When the reaction CH2CCCHCH2CHC* → CCHCH2CHC* + CH2C* on Ir(111) is calculated with optB88-vdW//rev-vdW-DF2 (remark: the same calculation in rev-vdW-DF2 missed its lab check), the transition-state energy relative to the adsorbed reactant is 0.82 eV.
We ran binary-encounter-Bethe (BEB) theory on Hartree-Fock orbitals with an ωB97M-V threshold on gaseous Bi(NH2)2 (name: diamidobismuth) (remark: not checked against measurements) and found that its electron-impact TICS at 8 eV is 0.235 Å², its electron-impact TICS at 10 eV is 0.713 Å², its electron-impact TICS at 12 eV is 1.42 Å², its electron-impact TICS at 15 eV is 2.80 Å², its electron-impact TICS at 20 eV is 4.90 Å² and its electron-impact TICS at 30 eV is 7.73 Å².
We ran PBEsol ΔSCF on r²SCAN+rVV10 geometries on a Si atom (bonded to 4 Br) of intact adsorbed SiBr4 on bare, unpassivated NiSi(010) (space group No. 62, Pnma setting, b shortest) (surface coverage 0.89 nm⁻²) (remark: not checked against measurements; the thin slab distorts; the surface is metastable, as it has a lower form; at best metastable, as a reacted form is lower) and found that its Si 2p3/2 binding energy shift relative to Si bonded to 4 Br in gas-phase SiBr4, with the work function of the adsorbate-free surface added is -2.21 eV.
We ran GGA-PBEsol on a free-standing 0.86 nm diameter [100] nanowire of Pt (space group Fm-3m) (15 atoms per repeat) (remark: another spin state competes) and found that its max. site magnetic moment is 0.18 μ_B, its minimum local magnetic moment (negative if antiparallel to the largest) is 0.02 μ_B and its signed sum of atomic magnetic moments in the 15-atom cell is 1.23 μ_B.
We ran r²SCAN on an O atom (bonded to 4 In at 2.15 to 2.42 Å) in amorphous indium gallium zinc oxide with an atomic ratio of In:Ga:Zn = 10:1:1 (non-defective cell, melt-quench realization 3) (remark: such values missed their lab check; a learned potential made the glass) and found that its nuclear quadrupole coupling constant C_Q of ¹⁷O is 2.99 MHz and its electric field gradient asymmetry parameter is 0.46.
We ran r²SCAN on wurtzite-type GaN with boron substituted on 4.17% of the cation sites (zero stress, one Ga46B2N48 SQS supercell, coherent switching path through the planar layered-hexagonal structure) (remark: the same calculation in r2SCAN+rVV10 missed its lab check; real films switch at far lower fields) and found that its forward-switching intrinsic E_c, from the steepest gradient of the energy–polarization path is 38.5 MV/cm and its intrinsic switching field from the maximum slope of the energy path, backward is 38.6 MV/cm.
We ran r²SCAN ΔSCF on an O atom (bonded to 1 Ti at 2.06 Å, 2 Hf at 2.14 to 2.21 Å and 1 La at 2.48 Å; bonded to the added La; 2.1 Å into the amorphous HfO2 from the electrode's outer plane) at La on Hf's site (2.9 Å into the amorphous HfO2 from the electrode's outer plane) in a stack of a-HfO2/a-SiO2 MIM structure (TiN(001) electrodes, added O dose of 1.7 × 10¹⁴ atoms/cm²) (remark: atoms' shifts narrowly missed their lab check; one small model of the interface; includes a wider rearrangement of the stack; the oxide's binding energies are probably too high) and found that its E_B(O 1s) relative to E_F, calibrated to one measured peak is 530.71 eV.
When the adsorbate reaction SiCH3* + H* ⟶ CH4* + Si* on the (0001) surface of cobalt is calculated with r²SCAN+rVV10//rev-vdW-DF2 (remark: not checked against measurements), the Δ_rE for separately adsorbed species is 0.96 eV.
We ran DD-PBE0 on HSE06 geometries on the Ti-vacancy pair (Ti(Si)–V(C)) in 4H-silicon carbide (space group P6_3mc, No. 186) (4H polytype, charge +1, spin 1/2, on the hexagonal site of C and the quasi-cubic site of Si, about Cs symmetry, nucleus: Ti with 3 C at 2.00 to 2.13 Å, part of the defect and with the most spin) (remark: transition-metal guests' couplings missed their lab check; the orbital term is left out, and may be large) and found that its axial component of the ⁴⁷Ti hyperfine tensor, (A∥ − a_iso)/2 is 6.58 MHz.
We ran r²SCAN-D4/SMD//B3LYP-D4 with no outer waters on the formation of [As(C2H4NO2)(OH)2] and H2O from [As(OH)3] and C2H5NO2 in aqueous solution (ligand, in any protonation state: glycinate) (remark: not checked against measurements, and ωB97M-V/SMD's mean absolute error on binding constants is 8.1 log units) and found that its common logarithm of the reaction equilibrium constant at 25 °C is -6.4.
When an ordered monolayer of the thiol C18H38S (R-SH → RS* + H*, R = octadecyl, H* on a surface anion) on bare rutile TiO2(110) (packing density 5.23 molecules/nm², 2 per supercell) is calculated with r²SCAN+rVV10 on rev-vdW-DF2 geometries (remark: not checked against measurements; sensitive to the slab's thickness; not every molecule is bonded to the surface; protons moved, so the layer isn't quite the equation's product), the energy change per molecule on reaction of the gas with the uncoated surface (negative if energy is released) is -2.14 eV.
We ran rev-vdW-DF2 on one Ag atom on free-standing monolayer 1H-TaS2 with one S vacancy in the upper face (at the transition state for passing through) and found that its energy required to deform the sheet is 4.35 eV.
We ran CCSD(T)//ωB97X-D3(BJ) on Br atom elimination from SeO2Br2 upon gas-phase electron capture to leave the SeO2Br⁻ anion (remark: not checked against measurements) and found that its thermochemical onset at 0 K is -3.03 eV.
We ran rev-vdW-DF2//r²SCAN+rVV10 on B2H6 on clean Si(100)-p(2×2) with buckled dimers (coverage 0.85 per nm², reacted: 1 of its B on 1 Si, 1 of its H on 1 Si, rearranged, and in the adsorbate 1 B-H bond opened) (remark: the same calculation in r2SCAN+rVV10 missed its lab check; other products may be lower) and found that its reactive chemisorption energy, gas-phase reference (negative = exothermic) is -1.13 eV.
We ran B2GP-PLYP-D3(BJ)//ωB97X-D3(BJ) on the gas-phase dissociative ionization e⁻ + SiH2(PH3) → SiH2⁺ + PH3 + 2 e⁻ (remark: not checked against measurements) and found that its thermochemical onset at 0 K is 9.93 eV.
We ran PBE0-D3(BJ)//ωB97X-D3(BJ) on the gas-phase ion-pair formation e⁻ + MoEtCl4 → MoCl4⁻ + C2H5⁺ + e⁻ (remark: not checked against measurements) and found that its thermochemical onset at 0 K is 6.37 eV.